{"compound": "Co₂NiSi₃Ti₃", "space_group": "Amm2, orthorhombic", "method": "MACE-MPA-0 (machine-learned potential)", "average volume per atom [A^3/atom]": 13.0}